Calculated properties

Compound & Symmetry & System & Functional & Remark & Binding energy (positive if they attract) [eV] \\
\hline
Ir (iridium) & Fm$\bar{3}$m, no. 225 & fluorine-oxygen complex with each atom occupying its own iridium vacancy in an off-centre position, 108-atom supercell, d(F–O) = 2.69 Å, site separation 3.85 Å, 2 common host neighbours, F coordinated by 3 Ir, O by 3 Ir & r²SCAN & this method missed its lab check on indium's pairs in Cu and Ag; may include binding to the vacancies beside the guests; the interaction reaches far, so further shells and periodic images may matter & 0.231 \\
Ru (ruthenium) & P6$_3$/mmc, no. 194 & pair of carbon and nitrogen interstitials, pair at 4.29 Å in a cell of 96 lattice sites, no bridging host atoms, 6 Ru in the first shell of C, 6 in that of N & r²SCAN & not checked against measurements; may not be converged with the k-mesh & 0.019 \\